Q: What does r2SCAN+rVV10 give for MoCl5 adsorbed on α-cristobalite SiO2(101) with 4.9 single silanols per nm² (1.63 nm² cell) (remark: includes a surface proton's move)?
A: The shortest adsorbate–surface Mo–O distance (Mo of the adsorbate, O of the surface) is 1.86 angstrom, the shortest adsorbate–surface Cl–H distance (Cl of the adsorbate, H of the surface) is 1.83 angstrom, the maximum relative elongation of the molecule's Mo–Cl bonds on adsorption is 13 % and the Q_Bader(adsorbate) is -0.26 e.